Computed values

trigonal CoFe (P-3m1), (10-10) biaxial strain, ε = -1%; DFT (PBEsol) (remark: doubtful); density of states within about 0.4 eV of the Fermi energy 1.333 states/eV per atom; max. atomic spin moment ms 1.375 μ_B; energy relative to the unstrained structure 3.382 meV per atom; mean in-plane stress σ∥ (positive = tensile) -4.884 GPa [observed: unstrained Fe0.5Co0.5 (alloy): ordered moment 2.9 μB (for Fe, neutron diffraction)]
cubic LaPtSn (F-43m); SCAN (remark: doubtful: it includes the strain energy of another functional's geometry); E_f -1.12 eV atom⁻¹
tetragonal Sn2GeSiO8 (P-4m2); LAK; calculated direct band gap 3.345 eV
cubic BN (F-43m), -3% [111] uniaxial strain; PBE+D4; softest optical mode frequency at q = 0 (negative if unstable) 1051 cm⁻¹